Simulation summary

Sr2ZrSnO6 in Fm-3m, 119Sn Mössbauer spectrum; r2SCAN; isomer shift at Sn nuclei (CaSnO3 or SnO2 standard): -0.01 mm/s; quadrupolar splitting for Sn: 0.00 mm/s